formula & space group & case & method & remark & result \\
\hline
NaMgBi & F$\bar{4}$3m, No. 216 & - & DFT (PBEsol) & - & Hill shear modulus 17.31 GPa; Hill-averaged Young's modulus 43.46 GPa; second-order elastic constant C$_{11}$ 52.68 GPa; second-order elastic constant C$_{12}$ 18.06 GPa; second-order elastic constant C$_{44}$ 17.31 GPa; Poisson's ratio ν$_H$ in the Hill approximation 0.255 \\
In4SiGeS2Te4 & Amm2 & at 1 GPa & PET-MAD-S 1.6 (machine-learned potential) & - & V/N 25.9 Å³ per atom \\
Cs$_2$KRbS$_2$ & P$\bar{4}$m2, No. 115 & - & DFT (PBEsol) & - & bulk modulus B$_0$ 17 GPa \\
RaAlInBr$_6$ & R3, No. 146 & - & PET-MAD-S 1.6+D3(BJ) (machine-learned potential) & - & formation energy -1.59 eV per atom \\
Au$_2$CaSnSe$_2$Te$_2$ & C2, No. 5 & - & DFT (PBEsol) & doubtful: the cells may differ in a second way, such as a distortion that only some of them made, so their differences needn't come from the stated change & V/N 28.7 Å³ per atom \\
GaAl$_2$BP$_4$ & R3m, No. 160 & - & DFT (r2SCAN) & - & V/N 18.3 Å³ per atom \\
Pd$_3$Ag$_3$Sn$_2$ & P$\bar{6}$m2, No. 187 & - & hybrid DFT (HSE06) & - & density of states within about 0.2 eV of the Fermi energy 0.289 states/eV per atom \\
VAuGa$_2$ & P4/mmm, No. 123 & - & hybrid DFT (HSE06) & without LO-TO splitting & ω$_{max}$(Γ) 292 cm-1 \\
SnGe$_6$Si & I$\bar{4}$, No. 82 & (001) biaxial strain, ε = +2% & DFT (PBEsol) & - & V/N 24.3 Å³ per atom \\
Cd$_2$Be$_2$S$_3$Se & R3m, No. 160 & under uniaxial strain of -1.5% in the [1$\bar{1}$00] direction, other dimensions fixed & DFT (PBEsol) & - & static ε$_r$ 9.2 \\
NaGeO$_6$I & P312, No. 149 & - & SevenNet-0 (machine-learned potential) & - & V/N 13.3 Å³ per atom \\
Au$_3$Ag & P$\bar{6}$m2, No. 187 & - & TM & - & density of states within about 0.2 eV of the Fermi energy 0.291 states/eV per atom; mean magnitude of the group velocity on the Fermi surface 12.51 10⁵ m/s \\